{"compound": "Sn7Fe2Ca3", "space_group": "Cmmm, No. 65", "method": "r2SCAN", "logarithmic derivative of the magnetic moment with respect to volume": 1.03, "bulk modulus [GPa]": 51.0}
{"compound": "Fe2Mn3Li5O10", "space_group": "P-1, No. 2", "method": "r2SCAN+U", "magnetic moment [μB per atom]": 0.00}
{"compound": "SnAu6Mn", "space_group": "C2/m, No. 12", "method": "r2SCAN", "spontaneous magnetization [T]": 0.36, "spin polarization P at the Fermi energy [%]": 1}
{"compound": "UO2F2", "space_group": "R-3m, No. 166", "method": "r2SCAN+rVV10", "uranium electric field gradient (Vzz) [×10²¹ V/m²]": 91.5, "electric field gradient asymmetry η at the uranium nucleus": 0.00, "oxygen electric field gradient (Vzz) [×10²¹ V/m²]": -0.39, "electric field gradient asymmetry η at the oxygen nucleus": 0.00, "absolute value of eQV_zz/h at the oxygen nucleus [MHz]": 0.238, "highest O NQR frequency [MHz]": 0.072}
{"compound": "AuAg2Mg", "space_group": "P4/mmm, No. 123", "method": "r2SCAN", "imaginary dielectric function ε2 (interband only) at 3 eV": 1.8, "imaginary dielectric function ε2 (interband only) at 5 eV": 3.7}
{"compound": "Ba2PtCuAl4", "space_group": "Amm2", "method": "r2SCAN", "R(450 nm) [%]": 43, "R(550 nm) [%]": 44, "R(633 nm) [%]": 49, "R(650 nm) [%]": 51}
{"compound": "GaPt4Si", "space_group": "P4/mmm, No. 123", "method": "r2SCAN", "ρλ product along the least favorable axis [×10⁻¹⁶ Ω m²]": 17.3}
{"compound": "Ba2ScAs2", "space_group": "Ibam", "method": "r2SCAN+rVV10", "occupied As 4p band center relative to the Fermi level [eV]": -2.87}